Simulation summary

IrPd₃ (I4/mmm), V_Pd⁰ (site 1 of 2), iridium-rich, 32 atoms/cell | PBEsol | formation energy: 1.79 eV
Mg₃Y₃PtCuZn (P3), V_Y⁰, supercell size: 27 atoms, reference: pure elements | HSE06 (remark: doubtful: it includes the strain energy of another functional's geometry) | formation energy: 2.88 eV
Mn₅FeNi₄ (P4/m), Fe_Mn⁰ (8-fold site), supercell size: 30 atoms, reference: pure elements | PBEsol | formation energy: 0.18 eV
MgLaSn (P6₃/mmc), Mg_Sn⁰, supercell size: 36 atoms, reference: pure elements | HSE06 (remark: doubtful: it includes the strain energy of another functional's geometry) | formation energy: 1.72 eV
SnGe₂SSe₂ (P3m1), V_Sn⁰ (next to 6 Se), supercell size: 36 atoms, reference: pure elements | PBEsol (remark: doubtful: it relaxed to a cell whose proportions differ from the given one's by over 8%) | formation energy: 0.86 eV
CaLaPd₂As₂ (P3̄m1), V_Ca⁰, supercell size: 24 atoms, reference: pure elements | HSE06 (remark: doubtful: it includes the strain energy of another functional's geometry) | formation energy: 4.39 eV
InAlPAs (I2₁2₁2₁), Fᵢ⁰, supercell size: 32 atoms, reference: pure elements | HSE06 (remark: doubtful: it includes the strain energy of another functional's geometry) | formation energy: -1.58 eV
Ta₂NbFe₈Ga (P3m1), V_Ta⁰ (next to 12 Fe, 1 Ga and 3 Nb), supercell size: 36 atoms, reference: pure elements | r2SCAN (remark: doubtful: it includes the strain energy of another functional's geometry) | formation energy: 3.27 eV
ordered InP₀.₇₅Sb₀.₂₅ (P1), V_In⁰ (site 1 of 4), supercell size: 32 atoms, reference: pure elements | r2SCAN | formation energy: 2.50 eV
TaNb₆C₃N₄ (Cm), V_Nb⁰ (site 4 of 6), supercell size: 42 atoms, reference: pure elements | HSE06 (remark: doubtful: it includes the strain energy of another functional's geometry) | formation energy: 4.55 eV
ordered In₀.₆₂₅Al₀.₃₇₅N (Pm), V_In⁰ (site 1 of 4), supercell size: 32 atoms, reference: pure elements | HSE06 | formation energy: 6.12 eV
In₄NP₂As (Amm2), Oᵢ⁰, supercell size: 32 atoms, reference: pure elements | SCAN+rVV10 (remark: doubtful: it includes the strain energy of another functional's geometry) | formation energy: -1.99 eV
Mg₅Rh₂Pt (Pbam), V_Mg⁰ (13-fold site), supercell size: 32 atoms, reference: pure elements | PET-MAD-S 1.6 (machine-learned potential) | formation energy: 2.53 eV
In2GaAlP4 (Amm2), neutral Ga interstitial, 32-atom cell, from the pure elements | r2SCAN | formation energy: 3.76 eV
BaMnRhP₂ (I4̄m2), P_Mn⁰, supercell size: 25 atoms, reference: pure elements | r2SCAN (remark: doubtful: it includes the strain energy of another functional's geometry) | formation energy: 2.04 eV
La₈Bi₄SbTe₃ (R3̄m), V_La⁰ (next to 3 Bi and 3 Te), supercell size: 32 atoms, reference: pure elements | PBEsol (remark: doubtful) | formation energy: 2.96 eV